Calculated properties

MoF6 on the unpassivated (111) face of bixbyite-phase Y2O3, non-dissociative adsorption, θ = 0.52 nm⁻²; r2SCAN+rVV10 (remark: at best metastable, as a reacted form is lower in r2SCAN+rVV10); closest bonding distance of adsorbate F to surface Y 2.30 angstrom; closest bonding distance of adsorbate Mo to surface O 1.81 angstrom; largest change in molybdenum-fluorine bond length on adsorption 0.251 angstrom
clean GaN(10-10) with adsorbed Si2H6, non-dissociative adsorption, θ = 1.01 nm⁻²; RPBE-D3//r2SCAN+rVV10 (remark: not checked against measurements; at best metastable, as a reacted form is lower in r2SCAN+rVV10); Ead (negative values indicate attraction to the surface) -0.64 eV
GaP, Al in an interstitial position, BTE-RTA, T = 300 K, q = +1, n_def = 1e20 cm⁻³, carrier-phonon scattering not included; r2SCAN + T-matrix and Boltzmann transport (remark: this method missed its lab check on dopants that give free carriers; the defect's scattering is probably a little low; may not be converged in the phonon mesh); cut-off frequency below which phonon modes account for 50% of the lattice heat conduction 1.2 THz; phonon mean free path ℓ at which the normalised accumulated κ is 50% 800 nm
aqueous [Cu(C6H18N4)]⁺, roughly tetrahedral, singlet, ligand bound by 4 amine N; ligand, in any protonation state: triethylenetetramine; B3LYP-D4/C-PCM with no outer waters; highest normal-mode frequency (harmonic) 3552 cm⁻¹